DFT results

| compound | space group | system | method | remark | result |
|---|---|---|---|---|---|
| SrLaMgNbO6 | Pc | - | r²SCAN | - | net spin moment 0.0 μB per atom |
| Mg6Se5S | C2/m | - | r2SCAN+rVV10 | - | shear modulus of elasticity 49 GPa; Young's modulus (Y) 120 GPa |
| HfTa3Si2 | Fmm2 | - | r²SCAN | - | cell volume per atom 17 Å³ per atom |
| Ba3CaGa3 | P63/mmc | (41-50) facet | r²SCAN | - | electron work function 2.3 eV |
| Cr2SnSeO8 | Cmmm | - | r2SCAN+U | - | shear modulus of elasticity 115 GPa; Young's modulus (Y) 292 GPa |
| ScTe5 | Cmcm | - | r²SCAN | - | Young's modulus (Y) 22 GPa |
| ZrNbO4 | C2/m | - | evGW0 from r2SCAN | - | minimum vertical QP gap in eigenvalue-only self-consistent GW with fixed W (evGW0) 1.56 eV |
| Mn2Pt5Zn | Pbam | - | r2SCAN, for the best-conducting or the mean polarisation | above a zero of ε1 at 1.30 eV that is too damped to count | lowest plasmon energy ħω_p (highest-conductivity or averaged polarization) 21.92 eV |
| MgBe2P2 | P-3m1 | - | MPB, on r2SCAN with the gap of HSE06 | - | min. pitch of two adjacent waveguides operating at 1550 nm 1239 nm |
| RbIn5S8 | C2/m | - | AMSET without the carriers' screening of phonons (r2SCAN's bands fitted to HSE06's, with spin-orbit coupling) | - | AMSET-calculated electron mobility μ_e at 600 K 34 cm²/(V s); AMSET-calculated power factor (PF) at 600 K, maximised over electron concentration 2.6 μW/(cm K²); AMSET thermopower at n = 10¹⁹ cm⁻³ and T = 600 K -204 uV/K; peak n-type ZT at 600 K with an assumed lattice thermal conductivity 0.12; AMSET electron mobility along the second-best axis at 600 K 38 cm²/(V s); 1/τ_POP (electrons, pure crystal, 600 K) 222.7 per ps |
| CsIOF4 | Pnma | - | DD-r2SCANH with spin-orbit coupling | - | E_g^dir − E_g (DD-r2SCANH) 0.00 eV |
| MAX-phase Hf2AlC | - | pair: Al Hf | a learned potential | - | minimum MLIP antisite pair formation energy (cells relaxed with the MLIP, not with DFT) 3.51 eV; machine-learned potential energy difference, lowest competing ordering minus the given structure, in cells relaxed by that potential and not by DFT (smallest cells, or any size if clearly below that structure) 277 meV atom⁻¹ |
| ordered ZnTe0.25Se0.75 | I-42m | - | r2SCAN+rVV10 | - | density 5.47 g/cm³; formation energy ΔE_cp relative to the most competing phases 14 meV atom⁻¹; energy of cohesion 2.91 eV atom⁻¹ |
| Rb5Sb2P2 | C2/m | - | r²SCAN | - | density 3.53 g/cm³; formation energy ΔE_cp relative to the most competing phases 21 meV atom⁻¹; energy of cohesion 2.27 eV atom⁻¹ |
| KZr5S8 | C2/m | start: r²SCAN | G₀W₀@r2SCAN | - | quasiparticle residue Z_F at the Fermi surface in G₀W₀ starting from r2SCAN 0.66; band narrowing at E_F from r2SCAN to G0W0 0.00 %; G0W0 occupied bandwidth (r2SCAN starting point) 1.21 eV |
| AgCd2BO4 | I-42m | - | HSE06, with r2SCAN's spin-orbit correction | - | calculated photodiode band gap 1.38 eV |
| CuGa3As2Se2 | P-4m2 | - | r2SCAN+rVV10 | - | density 5.46 g/cm³; formation energy ΔE_cp relative to the most competing phases 10 meV atom⁻¹; energy of cohesion 3.58 eV atom⁻¹ |
| ordered ScSe0.75S0.25 | Cmmm | - | r2SCAN, for the best-conducting or the mean polarisation | - | lowest plasmon energy ħω_p (highest-conductivity or averaged polarization) 2.57 eV |
| ordered CuGaTe0.5S1.5 | C2 | temperature: 900, bands: hse06, doping: 19 | Boltzmann transport at a constant relaxation time (r2SCAN's bands fitted to HSE06's, with spin-orbit coupling) | - | S (n_e = 10¹⁹ cm⁻³, T = 900 K, constant τ) -236 uV/K; conductivity mass of electrons (n = 10¹⁹ cm⁻³, T = 900 K) 0.24 m_e; Fermi surface complexity factor at an electron concentration of 10¹⁹ cm⁻³ and 900 K 0.8; maximum n-type power factor at 900 K (τ = 10 fs) 8.5 μW/(cm K²); maximum n-type power factor along the best axis at 900 K (τ = 10 fs) 8.9 μW/(cm K²); n-type power factor anisotropy at 900 K (best-axis peak over worst-axis value at the same doping) 1.1 |
| TiTaOs2 | Fm-3m | - | r²SCAN | - | B_0 286 GPa |
| spinel CdIn2O4 | Fd-3m | temperature: 300, mass of: Cd, mass: 200.6 | Boltzmann equation in r2SCAN, with Cd's mass set to 200.6 | - | relative coherence contribution to the lattice thermal conductivity at 300 K (BTE, r2SCAN, one element's mass changed) 4.00 %; four-phonon contribution to the total scattering rate of heat-carrying phonons at 300 K with one element's mass modified (BTE, r2SCAN) 4.6 %; κ-weighted median phonon MFP at 300 K with mass substitution on one element (Boltzmann transport, r2SCAN meta-GGA) 117.1 nm; lattice thermal conductivity along the a axis at 300 K from the Boltzmann transport equation in r2SCAN with the atomic mass of one element changed 13.10 W/m·K; κ_L along b at 300 K (r2SCAN, phonon BTE, modified mass for one element) 13.10 W/m·K; κ_ph ∥ c (300 K, phonon BTE, DFT-r2SCAN, modified mass for one element) 13.10 W/m·K |
| olivine MnFeSiO4 | - | - | r2SCAN+U | - | formation energy -2.4 eV atom⁻¹ |
| Zr3GeN | Cmcm | - | r²SCAN | - | phonon-limited resistivity at 300 K along the most conductive direction (r2SCAN, with any spin-orbit correction) 19.95 μΩ·cm |
| Tm4NiIn | F-43m | - | r²SCAN | - | density 9.60 g/cm³; formation energy ΔE_cp relative to the most competing phases 4 meV atom⁻¹; density of states at the Fermi level 0.93 per eV per atom |